Calculated properties

elementary step Zr(C₂H₅)F₃* → Zr(C₂H₄)F₃* + H* on D0₂₃-type ZrAl₃(110) with Al termination | r2SCAN+rVV10//rev-vdW-DF2 (remark: this method puts whole depositions too far uphill) | reaction energy at infinite separation of the adsorbed species: 0.08 eV
Pd₂Si in P6̄2m, hexagonal, Fe2P-type structure, in shear on (0001) along [-12-10], other stresses relaxed | r²SCAN (remark: not checked against measurements) | shear strain (engineering) at peak stress: 15.4 %
COOH adsorbed on Mo(110) already carrying 2.7 N(CH₃)₂ adsorbates per square nanometre, 1.12 nm² cell | RPBE//rev-vdW-DF2 (remark: the same calculation in rev-vdW-DF2 missed its lab check on clean surfaces) | ΔE_form with H₂O, CH₄ and H₂ gases as the energy reference: 1.47 eV | ΔE_ads relative to the clean surface (positive = weaker adsorption): -0.07 eV
alpha-Al₂O₃, Hf_Al-N_O associate, charge -1, spin 1/2, about C1 symmetry, nucleus: O with 3 Al at 1.79 to 1.99 Å and 1 Hf at 2.08 Å, 2.08 Å from the atom with the most spin | r2SCAN on HSE06 geometries (remark: the sign means little, as η is near 1) | oxygen-17 quadrupole coupling constant (QCC): -2.39 MHz
4H-SiC, P_Si-Sc_Si associate, 4H polytype, charge 0, C1 symmetry, local vibrational mode: the only one, mostly of atoms other than the defect's P, in a phonon gap | HSE06 at r2SCAN's lattice (remark: its lab check passed, but had no case like this) | harmonic wavenumber ν̃: 692 cm-1
the reaction cyclo[CH(SiI)CHCHCHCH]* → cyclo[CH(Si)CHCHCHCH]* + I* on Si-terminated ZrSi2(021) (axes c < a < b) | r2SCAN+rVV10//rev-vdW-DF2 (remark: not checked against measurements) | reaction energy at infinite separation of the adsorbed species: -0.92 eV
intermediate in the aqueous oxidation of the Ge-Si bond of GeH(SiH3)(OH)-SiH3 (a cluster model of SiGe) by H2O2 with NH3, 3 further explicit waters, etchant at 1 mol/L, its parts already together, multistep oxidation; at this point: with the bond whole | ωB97M-V/SMD//B3LYP-D4 | Wiberg bond order (WBO) of the germanium–silicon bond to the leaving group: 0.91 | central Ge atomic charge (IAO): 0.40 e | intrinsic atomic orbital (IAO) charge of the departing silicon: 0.59 e
clean CoO(100), reaction Co(acnac)2* + 2 H* (on O) → Co vacancy holding 2 H + Co(acnac)2(g) (acnac = 4-iminopent-2-en-2-olate) at a top Co atom (originally bonded to 5 O), 1.42 nm² cell | rev-vdW-DF2//r2SCAN+rVV10 (remark: not checked against measurements; a structure isn't fully relaxed; another spin state is close in energy; its electronic state is in doubt) | etch product desorption energy: 1.39 eV
vapor-phase exchange reaction [Rh(acac)(cod)] + BCl₃ → [Rh(cod)Cl] + BCl₂OC(CH₃)(CHC(CH₃)(O)), acac: acetylacetonate, cod: 1,5-cyclooctadiene | ωB97X-D3(BJ) | S(TS) − ΣS(isolated starting reactants) at 298 K and 1 bar for step 1 of 2 on the singlet path: -174.5 J/(mol K) | zero-point part of the activation enthalpy with respect to the separated reactants in step 1 of the 2-step singlet mechanism: 0.8 kJ/mol
elementary step CHCCHCHC* + * → CCHCHC* + CH* on Al-terminated Ni₂Al₃(101̄1) | rev-vdW-DF2 | breaking C–C bond length in the transition state: 2.08 angstrom | TS imaginary mode frequency with a frozen slab (absolute value): 304 cm-1 | transition-state net Bader charge of the adsorbate: -5.24 e | zero-point energy correction to the forward activation energy: -0.06 eV
amorphous InGaZnO₄ with a surface OH density of 6.9 nm⁻², band of the Mo-O stretch of O bonded to Mo (the lower in wavenumber of 2 such; one mode per cell) at the reacting site after the step O-H* + O-MoO2Cl* → (O)2MoO2* + HCl (earlier: MoO2Cl2 binds at O-H and loses Cl as HCl), 1.2 nm² cell | PBEsol (remark: one small patch, and a learned potential made the glass; the product may have lower forms) | average length of the bonds undergoing the stretching vibration: 1.735 angstrom
Ca-doped layered hexagonal ZnO (25% of cation sites, layers held flat), clamped to the wurtzite phase's (0001) plane at +1% biaxial strain, one quasi-random Zn36Ca12O48 cell | r2SCAN+rVV10 (remark: not checked against measurements) | cell length a: 3.404 angstrom | c-axis length: 4.752 angstrom
wurtzite AlN in P6₃mc, hexagonal, P_N, net spin 0 μB at charge +2 and 1 μB at charge +1, in a metastable form at charge +2 | HISS + one-dimensional multiphonon theory with HSE06 coupling (remark: a lower electronic state was found; one vibration describes it poorly; other routes probably dominate; such values missed their lab check badly, and real capture can be far faster) | direct MPE electron capture cross section at 300 K (initial charge +2): 1.5e-24 cm²
a single Cl adatom on Al(110) | transition-state theory on r2SCAN+rVV10 (remark: this method missed its lab check on barriers; only a scale, as the barrier is under 3 kT) | Γ_hop per path in the easiest direction at 400 °C: 1.4e+11 s⁻¹
polar orthorhombic HfO₂ in Pca2₁, orthorhombic, La_Hf-La_Hf associate, charge -1, spin 1/2, about C1 symmetry, nucleus: O with 3 Hf at 2.07 to 2.14 Å, 2.68 Å from the atom with the most spin | HSE06 (remark: this charge is never the stable one; the defect's images may have set the spin's place; the electron may be partly the host's own) | ¹⁷O principal hyperfine coupling constant (smallest in magnitude): 0.23 MHz | intermediate-magnitude principal value of the ¹⁷O hyperfine tensor: 0.40 MHz | ¹⁷O HFC principal value A_ii (greatest in magnitude): -17.0 MHz | core-polarization contribution to the ¹⁷O isotropic hyperfine coupling constant: 4.76 MHz
an O vacancy with added H near the interface of amorphous La2O3 on amorphous SiO2, 0.3 Å into the amorphous SiO2 from interface 1 | r²SCAN (remark: one site in one model; not checked against measurements) | passivation reaction energy at the midgap Fermi level of amorphous La₂O₃, chemical potential set by H₂ molecules (negative if exothermic): -1.40 eV
CoSi in P2₁3, cubic, random distribution of interstitial nitrogen, 12.0 per 100 lattice sites, begun with parallel moments, atoms at rest, averaged over directions, two spin channels in parallel | LDA + Kubo-Greenwood on PBEsol geometries (remark: not checked against measurements; spin mixing could raise it; unreliable and perhaps mostly an artifact, as the method gives even the perfect crystal a sizable resistivity; the host has few or slow carriers, so it may be off severalfold; not fully relaxed) | residual electrical resistivity: 337 micro-ohm cm | ρ_res/c (c = defect concentration): 28 μΩ cm per % of sites
zinc-blende GaP in F-43m, Mg on Ga's site next to interstitial H, charge -1, spin 1/2, about Cs symmetry, nucleus: Mg with 1 H at 2.13 Å and 4 P at 2.44 to 2.49 Å, part of the defect, 3.92 Å from the atom with the most spin | r2SCAN on HSE06 geometries (remark: this charge is never the stable one; the isotropic part lacks core polarization) | ²⁵Mg Fermi contact term a_iso: -6.76 MHz | anisotropic ²⁵Mg hyperfine coupling constant b (A∥ = a + 2b): -0.54 MHz
gaseous SeH(NiPr2), name: (diisopropylamido)hydridoselenium | binary-encounter-Bethe (BEB) theory on Hartree-Fock orbitals with an ωB97M-V threshold (remark: not checked against measurements) | total electron-impact ionization cross section Q_ion(10 eV): 0.509 Å² | total electron-impact ionization cross section Q_ion(12 eV): 1.30 Å² | total electron-impact ionization cross section Q_ion(15 eV): 3.27 Å² | total electron-impact ionization cross section Q_ion(20 eV): 8.19 Å² | total electron-impact ionization cross section Q_ion(30 eV): 15.4 Å² | total electron-impact ionization cross section Q_ion(50 eV): 21.4 Å²
reaction Rh(C2H4)2(Cp)* + O* → Rh(C2H4)2* + cyclo[CH(O)CHCHCHCH]* on Rh(111) precovered with 10.2 O per nm², 1.57 nm² cell | harmonic transition-state theory on optB88-vdW//rev-vdW-DF2 (remark: the same calculation in rev-vdW-DF2 missed its lab check on clean surfaces' barriers; includes a transfer of charge that depends on the cell, and is probably overstated; only an estimate, as no saddle converged; may be too fast, as any rise to the separated fragments isn't counted) | log10 of the forward rate constant in s⁻¹ at 200 °C, per site at unit coverages: -1.4 | log10 of the forward rate constant in s⁻¹ at 300 °C, per site at unit coverages: 1.2 | log10 of the forward rate constant in s⁻¹ at 400 °C, per site at unit coverages: 3.1
thermal ALD of Pt on Pt(111) from Pt(CH3)3Cp, then N2O, doses: 10 Pa for 2 s then 100 Pa for 10 s, with 5 s purges | a mean-field microkinetic model on optB88-vdW//rev-vdW-DF2 (worse than guessing on published processes) (remark: this model missed its lab check; the precursor already loosens a ligand as it lands; the model has no sink for the precursor's carbon, so any that stays limits growth) | lowest deposition temperature within the ALD window, scanned from 50 to 400 °C: 350 °C
gaseous HfCp(NMe2), name: (cyclopentadienyl)(dimethylamido)hafnium | binary-encounter-Bethe (BEB) theory on G0W0 levels//ωB97X-D3(BJ) (remark: not checked against measurements; spin-contaminated) | electron collisional ionisation rate coefficient in a Maxwellian plasma with kT_e = 2 eV: 3.5e-15 m³/s | electron collisional ionisation rate coefficient in a Maxwellian plasma with kT_e = 3 eV: 1.5e-14 m³/s | electron collisional ionisation rate coefficient in a Maxwellian plasma with kT_e = 5 eV: 6.3e-14 m³/s | electron collisional ionisation rate coefficient in a Maxwellian plasma with kT_e = 10 eV: 2.4e-13 m³/s
gaseous Cu(hfac), name: (hexafluoroacetylacetonato)copper | G0W0@ωB97X-D3(BJ)//ωB97X-D3(BJ) (remark: not checked against measurements) | binding energy of occupied level 13, counted from the highest, with levels of like energy grouped: 16.0 eV | binding energy of occupied level 14, counted from the highest, with levels of like energy grouped: 16.4 eV | binding energy of occupied level 15, counted from the highest, with levels of like energy grouped: 16.9 eV | binding energy of occupied level 16, counted from the highest, with levels of like energy grouped: 17.0 eV | binding energy of occupied level 17, counted from the highest, with levels of like energy grouped: 17.2 eV | binding energy of occupied level 18, counted from the highest, with levels of like energy grouped: 18.3 eV
rearranged form of amorphous Si3N4 with F and NH, after adsorbing 1.7 HF per nm², removal of one surface atom as NH3(g), 1.16 nm² cell | rev-vdW-DF2//r2SCAN+rVV10 (remark: not checked against measurements; a rebuilt layer, which a real surface needn't reach; an upper bound; one patch of a glass that a learned potential made) | energy required for removal at the least strongly held site found, any ligands being taken from the surface: 3.18 eV